Calculated properties

Nitrogen at the oxygen position in cubic yttrium oxide (M_tot = 1 μ_B at q = +4, M_tot = 2 μ_B at q = +3, metastable state at q = +3) was studied in hybrid DFT (HSE06) (remark: it has rearranged away from the named sites; one charge is never the lowest (negative U); a lower electronic state was found; the host also self-traps holes; such energies were too low in their lab check), where its photon energy of vertical emission on hole capture at charge +3, if radiative equals 1.83 eV and its vertical photoionization energy for hole emission from charge state +4 equals 3.96 eV. The vacancy-nitrogen pair (V_O–N_O) in m-hafnium oxide (O sites with 3 Hf ligands, mean bond length 2.08 Å, and 3 Hf ligands, mean bond length 2.08 Å, net spin moment 0 μB when the charge is +3 and 1 μB when it is +2, metastable geometry at charge +2) was studied in HISS (remark: one charge is never the lowest (negative U); the host also self-traps holes; such values missed their lab check), where its photon energy of vertical emission on hole capture at charge +2, if radiative equals 3.00 eV and its vertical photoionization energy for hole emission from charge state +3 equals 5.63 eV. Within HISS, zinc at the zirconium position in monoclinic zirconia (P21/c, No. 14) (μ_tot(q = -1) = 1 μB, μ_tot(q = -2) = 0 μB) (remark: one charge is never the lowest (negative U); such values missed their lab check) is found to have a vertical emission energy for radiative electron capture at charge state -1 of 2.93 eV and a vertical optical ionization energy, electron to the conduction band, initial charge state -2 of 5.90 eV.